Computed values

1. Y3Pd4Al2 (space group No. 12): r2SCAN states at the Fermi level per eV per atom of its element (Y 4d) 0.73, states at the Fermi level per eV per atom of its element (Pd 4d) 0.17, states at the Fermi level per eV per atom of its element (Al 3p) 0.56
2. Sr2NiGe (space group No. 160): r2SCAN+rVV10 width of hyperbolic range 0.26 eV, mean interband ε2 from 800 to 2500 nm 25
3. Y2H2IBr3 (space group No. 156): r2SCAN+rVV10 volume 23.2 Å³/atom
4. Ag5Ga7 (space group No. 12): r2SCAN absorption of a small sphere in water (400 to 700 nm) 8.2 μm²/μm³, absorption of a small sphere in water (700 to 1350 nm) 2.2 μm²/μm³
5. Ag2CuPuCl8 (space group No. 2): HSE06 computed least direct gap 1.37 eV
6. Pd4SnSb12 (space group No. 204): r2SCAN+rVV10 states at the Fermi level 0.47 per eV per atom
7. Ca10AlTi8TaSi10O50 (space group P-1): r2SCAN distance to the next valence band 0.08 eV
8. Bi2NiGaO6 (space group R3): r2SCAN+U volume 12.2 Å³/atom
9. PdRhTe6 (space group R-3): r2SCAN+rVV10 mean Bader charge (Pd) -0.20 e, mean Bader charge (Rh) -0.24 e, mean Bader charge (Te) 0.07 e
10. C14H15N3O (space group No. 4): r2SCAN+rVV10 electrons per atom (filled shells, C 2p) 2.8, band centre from the valence band top (filled shells, C 2p) -4.65 eV, electrons per atom (filled shells, H 1s) 0.7, band centre from the valence band top (filled shells, H 1s) -5.68 eV, electrons per atom (filled shells, O 2p) 4.7, band centre from the valence band top (filled shells, O 2p) -2.85 eV
11. Sc2Mo4Al3C3 (space group No. 63): r2SCAN interband ε2 (0.5 eV) 90, interband ε2 (0.75 eV) 54, interband ε2 (1 eV) 37, interband ε2 (1.25 eV) 31, interband ε2 (1.5 eV) 24, interband ε2 (2 eV) 19
12. monoclinic GdAl3(BO3)4 (space group No. 5): r2SCAN magnetisation 0.45 T